Simulation summary

compound & symmetry & system & functional & remark & maximum power factor per unit relaxation time (PF/τ) at room temperature [×10¹⁰ W/(m K² s)] & maximum power factor per unit relaxation time (PF/τ) at 600 K [×10¹⁰ W/(m K² s)] & maximum power factor per unit relaxation time (PF/τ) at 900 K [×10¹⁰ W/(m K² s)] \\
\hline
SbSeI & Pnma & mobile holes (h⁺) & r²SCAN + spin-orbit coupling & The undoped crystal's own electrons and holes change the coefficient by 10 μV/K or more up to 10¹⁸ per cm³ at 900 K, and the second set's often at heavier doping and lower temperature too. Those values hang on the gap, and on giving electrons and holes the same relaxation time. r2SCAN usually makes a gap too narrow. HSE06 gives these bands a gap of 1.81 eV & 21 & 33 & 42 \\